compound, symmetry, system, functional, remark, result
ZrSeTe, -, "nanosheet, ΔL/L_0 = +2% along the in-plane direction orthogonal to a shortest lattice vector, other dimensions clamped", WC, -, density of states within about 0.2 eV of the Fermi level 0.239 states/eV per atom
cubic Cu2Te, -, -, revTPSS, doubtful, density of states within about 0.2 eV of the Fermi level 0.036 states/eV per atom
RuO2, "P4_2/mnm, No. 136", -, GGA-PBE, -, density of states within about 0.2 eV of the Fermi level 0.571 states/eV per atom
GaP, "P6_3/mmc, No. 194", at p = 3 GPa, LDA, -, density of states within about 0.2 eV of the Fermi level 0.164 states/eV per atom; mean Fermi velocity 4.320 10⁵ m/s
LiPdSn2, "Fm-3m, No. 225", -, r²SCAN, -, density of states within about 0.2 eV of the Fermi level 0.436 states/eV per atom; mean Fermi velocity 8.269 10⁵ m/s
LiAg, "Pm-3m, No. 221", in the ScAg lattice, WC, -, density of states within about 0.2 eV of the Fermi level 0.297 states/eV per atom; mean Fermi velocity 10.09 10⁵ m/s
hcp Sr, P63/mmc, -, GGA-PBE, -, density of states within about 0.2 eV of the Fermi level 1.374 states/eV per atom; mean Fermi velocity 2.497 10⁵ m/s
CrMoN2, "P-3m1, No. 164", "biaxial ε_∥ = -2.25%, (11-20) plane", WC, doubtful, density of states within about 0.2 eV of the Fermi level 0.666 states/eV per atom; mean Fermi velocity 4.345 10⁵ m/s
CoNi2Si6, "I4/mmm, No. 139", "biaxial ε_∥ = -1%, (110) plane", LDA, -, density of states within about 0.2 eV of the Fermi level 0.170 states/eV per atom
NiAs-type AlP, "P6_3/mmc, No. 194", -, GGA-PBEsol, -, density of states within about 0.2 eV of the Fermi level 0.168 states/eV per atom; mean Fermi velocity 5.828 10⁵ m/s
β-Ti, -, -, GGA-PBE, -, density of states within about 0.2 eV of the Fermi level 2.299 states/eV per atom; mean Fermi velocity 2.907 10⁵ m/s
Nb2CN, "R-3m, No. 166", -, WC, -, density of states within about 0.2 eV of the Fermi level 0.317 states/eV per atom; mean Fermi velocity 7.362 10⁵ m/s
Zr6CoAl2, "P-62m, No. 189", -, LDA, "doubtful: the k-mesh, or the interpolation on it, may be too coarse", density of states within about 0.2 eV of the Fermi level 1.143 states/eV per atom
SnTe, Fm-3m, on the lattice of GeTe, optB88-vdW, doubtful, density of states within about 0.2 eV of the Fermi level 0.041 states/eV per atom
WPt, "Pmma, No. 51", -, GGA-PBE, -, density of states within about 0.2 eV of the Fermi level 0.668 states/eV per atom; mean Fermi velocity 3.886 10⁵ m/s; shear modulus (Hill average) 148.4 GPa; Young's modulus (Hill average) 382.2 GPa; Poisson's ratio (Hill average) 0.287; longitudinal speed of sound in a polycrystal 4.958 km/s
HfSnTe4, -, nanosheet, LDA (VWN), doubtful, density of states within about 0.2 eV of the Fermi level 0.346 states/eV per atom